Formula  Space group  Case  Theory  Remark  Result
cubic LuNi4Sn  F-43m  r2SCAN lattice parameters and atomic positions  LAK + Boltzmann transport with a constant relaxation time  the same calculation in r2SCAN missed its lab check on Hall coefficients for a constant mean free path  ordinary weak-field Hall coefficient at 295 K (negative if electron-like) 2.47 ×10⁻¹⁰ m³/C
tetragonal Mg2Ir5BeB2  P4/mbm  r2SCAN lattice parameters and atomic positions  LAK + Boltzmann transport with a constant mean free path  the same calculation in r2SCAN missed its lab check; may not be converged; so anisotropic that a polycrystal's value can lie far from the mean  ordinary weak-field Hall coefficient at 295 K (negative if electron-like) (field along a) 2.84 ×10⁻¹⁰ m³/C; ordinary weak-field Hall coefficient at 295 K (negative if electron-like) (field along c) -0.282 ×10⁻¹⁰ m³/C; ordinary weak-field Hall coefficient at 295 K (negative if electron-like) (averaged over directions) 1.80 ×10⁻¹⁰ m³/C
tetragonal CsRh2As2  I4/mmm  r2SCAN lattice parameters and atomic positions  r2SCAN + SOC + Boltzmann transport with a constant relaxation time  the same calculation in r2SCAN missed its lab check on Hall coefficients for a constant mean free path; so anisotropic that a polycrystal's value can lie far from the mean  ordinary weak-field Hall coefficient at 295 K (negative if electron-like) (field along a) -3.26 ×10⁻¹⁰ m³/C; ordinary weak-field Hall coefficient at 295 K (negative if electron-like) (field along c) -6.34 ×10⁻¹⁰ m³/C; ordinary weak-field Hall coefficient at 295 K (negative if electron-like) (averaged over directions) -4.29 ×10⁻¹⁰ m³/C
CrB-type HfAl  Cmcm  axes a < c < b  r2SCAN + Boltzmann transport with electron-phonon scattering  this method missed its lab check on Hall coefficients for a constant mean free path; so anisotropic that a polycrystal's value can lie far from the mean  ordinary weak-field Hall coefficient at 295 K (negative if electron-like) (field along a) 12.2 ×10⁻¹⁰ m³/C; ordinary weak-field Hall coefficient at 295 K (negative if electron-like) (field along b) 0.880 ×10⁻¹⁰ m³/C; ordinary weak-field Hall coefficient at 295 K (negative if electron-like) (field along c) 1.77 ×10⁻¹⁰ m³/C; ordinary weak-field Hall coefficient at 295 K (negative if electron-like) (averaged over directions) 4.95 ×10⁻¹⁰ m³/C; phonon-limited Hall mobility at 295 K (from the means over directions) 20 cm²/(V s)
tetragonal ScNiC2  P4/nmm  r2SCAN lattice parameters and atomic positions  LAK + Boltzmann transport with a constant relaxation time  the same calculation in r2SCAN missed its lab check on Hall coefficients for a constant mean free path; the mean Hall coefficient's sign depends on the scattering that is assumed  ordinary weak-field Hall coefficient at 295 K (negative if electron-like) (field along a) 1.04 ×10⁻¹⁰ m³/C; ordinary weak-field Hall coefficient at 295 K (negative if electron-like) (field along c) 1.73 ×10⁻¹⁰ m³/C; ordinary weak-field Hall coefficient at 295 K (negative if electron-like) (averaged over directions) 1.27 ×10⁻¹⁰ m³/C
orthorhombic HfPtSi  Pnma  r2SCAN-optimized geometry with lattice parameters b < a < c  LAK + Boltzmann transport with a constant mean free path  the same calculation in r2SCAN missed its lab check; its Fermi surface is small, so slight doping could change this greatly; the mean Hall coefficient's sign depends on the scattering that is assumed  ordinary weak-field Hall coefficient at 295 K (negative if electron-like) (field along a) -77.7 ×10⁻¹⁰ m³/C; ordinary weak-field Hall coefficient at 295 K (negative if electron-like) (field along b) 88.1 ×10⁻¹⁰ m³/C; ordinary weak-field Hall coefficient at 295 K (negative if electron-like) (field along c) 86.0 ×10⁻¹⁰ m³/C; ordinary weak-field Hall coefficient at 295 K (negative if electron-like) (averaged over directions) 32.1 ×10⁻¹⁰ m³/C
monoclinic molybdenum diarsenide  C2/m  r2SCAN-relaxed structure, b < c < a  HSE06 + Boltzmann transport with a constant mean free path  the same calculation in r2SCAN missed its lab check; a component's sign depends on the scattering that is assumed; so anisotropic that a polycrystal's value can lie far from the mean  ordinary weak-field Hall coefficient at 295 K (negative if electron-like) (averaged over directions) 1.50 ×10⁻¹⁰ m³/C
ZrSi2-type LuGe2  -  DFT-r2SCAN optimised structure, c0 < a0 < b0  LAK + Boltzmann transport with a constant relaxation time  the same calculation in r2SCAN missed its lab check on Hall coefficients for a constant mean free path; so anisotropic that a polycrystal's value can lie far from the mean  ordinary weak-field Hall coefficient at 295 K (negative if electron-like) (field along a) 1.16 ×10⁻¹⁰ m³/C; ordinary weak-field Hall coefficient at 295 K (negative if electron-like) (field along b) 0.059 ×10⁻¹⁰ m³/C; ordinary weak-field Hall coefficient at 295 K (negative if electron-like) (field along c) 2.91 ×10⁻¹⁰ m³/C; ordinary weak-field Hall coefficient at 295 K (negative if electron-like) (averaged over directions) 1.37 ×10⁻¹⁰ m³/C
cubic Li2PtSb  F-43m  r2SCAN lattice parameters and atomic positions  HSE06 + Boltzmann transport with a constant mean free path  the same calculation in r2SCAN missed its lab check  ordinary weak-field Hall coefficient at 295 K (negative if electron-like) 2.54 ×10⁻¹⁰ m³/C
MgIr2  P63/mmc  r2SCAN structure  r2SCAN + Boltzmann transport with a constant relaxation time  this method missed its lab check on Hall coefficients for a constant mean free path  ordinary weak-field Hall coefficient at 295 K (negative if electron-like) (field along a) 1.92 ×10⁻¹⁰ m³/C; ordinary weak-field Hall coefficient at 295 K (negative if electron-like) (field along c) 5.12 ×10⁻¹⁰ m³/C; ordinary weak-field Hall coefficient at 295 K (negative if electron-like) (averaged over directions) 2.99 ×10⁻¹⁰ m³/C
Ti2AlN  P63/mmc  r2SCAN structure  HSE06 + Boltzmann transport with a constant mean free path  the same calculation in r2SCAN missed its lab check  ordinary weak-field Hall coefficient at 295 K (negative if electron-like) (field along a) -0.241 ×10⁻¹⁰ m³/C; ordinary weak-field Hall coefficient at 295 K (negative if electron-like) (field along c) -2.93 ×10⁻¹⁰ m³/C; ordinary weak-field Hall coefficient at 295 K (negative if electron-like) (averaged over directions) -1.14 ×10⁻¹⁰ m³/C
monoclinic Y5Ru2  C2/c  r2SCAN-relaxed structure, b < c < a  r2SCAN + SOC + Boltzmann transport with a constant relaxation time  the same calculation in r2SCAN missed its lab check on Hall coefficients for a constant mean free path  ordinary weak-field Hall coefficient at 295 K (negative if electron-like) (averaged over directions) -12.0 ×10⁻¹⁰ m³/C